Computed values

BaCoO₈S₂ (P-1), 300 K | r2SCAN+U | a-axis κ_ph within one 100 nm crystallite 1.3 W m-1 K-1 | lattice thermal conductivity along the b axis within a single 100 nm grain 1.3 W m-1 K-1 | c-axis lattice thermal conductivity of a single 100 nm grain 0.95 W m-1 K-1
Ba3Ta6Si4O26 (P-62m), at 600 K | r²SCAN | c-axis lattice thermal conductivity of a single 100 nm grain 2.6 W m-1 K-1